Computed values

formula; method; remark; k_edge per path for hopping along the step foot (T = 25 °C) [s⁻¹]; k_edge per path for hopping along the step foot (T = 100 °C) [s⁻¹]; k_edge per path for hopping along the step foot (T = 250 °C) [s⁻¹]; k_edge per path for hopping along the step foot (T = 400 °C) [s⁻¹]
one Cu adatom at the A step of Au(111), the step with a square microfacet; transition-state theory on RPBE with r2SCAN+rVV10's prefactor; the same calculation in r2SCAN+rVV10 missed its lab check on barriers; 13000; 670000; 6.2e+07; 7.6e+08